First-principles data

Q: What does vdW-DF-cx give for CdHg2Se4Sn (Pmmm, no. 47) ((001)-plane biaxial strain: -4.5%, cell clamped out of plane) (remark: doubtful: the k-mesh, or the interpolation on it, may be too coarse)?
A: The mean density of states in a window of roughly ±0.2 eV centred on E_F is 0.179 states/eV per atom.

Q: What does DFT-LDA give for MoNbSeTe3 (P3m1) (on the lattice of MoVSeTe3)?
A: The mean density of states in a window of roughly ±0.2 eV centred on E_F is 0.643 states/eV per atom.

Task: estimate the GGA-PBEsol result for S4SiSn (F-43m, no. 216).
Answer: mean density of states in a window of roughly ±0.2 eV centred on E_F 1.097 states/eV per atom

Task: estimate the PBEsol+D3(BJ) result for fluorite-type lutetium dihydride (Fm-3m, no. 225) (biaxially strained by -1% in the (001) plane).
Answer: mean density of states in a window of roughly ±0.2 eV centred on E_F 0.186 states/eV per atom, average v_F 7.335 10⁵ m/s, ΔE vs. the undeformed cell 1.166 meV per atom and mean in-plane stress σ_∥ (positive = tensile) -1.616 GPa

Q: What does WC give for Ga3Li (Pm-3m, no. 221) (remark: doubtful)?
A: The mean density of states in a window of roughly ±0.2 eV centred on E_F is 0.398 states/eV per atom and the average v_F is 10.85 10⁵ m/s.

Task: estimate the PW91 result for AgAl4Cu (I422, no. 97).
Answer: mean density of states in a window of roughly ±0.2 eV centred on E_F 0.348 states/eV per atom

Q: What does DFT-LDA give for BrMoP (P-6m2, no. 187)?
A: The mean density of states in a window of roughly ±0.2 eV centred on E_F is 0.853 states/eV per atom.

Task: estimate the PBEsol+SOC result for NbTa2C3 (P-3m1).
Answer: mean density of states in a window of roughly ±0.2 eV centred on E_F 0.330 states/eV per atom